## ordered Si0.5Ge0.25Sn0.25 [Cm]
r2SCAN results
a-axis length: 14.73 Å
lattice parameter b: 4.077 Å
lattice parameter c: 6.705 Å
ρ_calc: 4.107 g cm⁻³
mean distance to the closest neighbouring atom: 2.445 Å
angle between the a and c axes of the conventional cell: 96.33 degrees

## Sc3RuPt2 [C2/m]
PBEsol results
atomic volume: 17 A^3/atom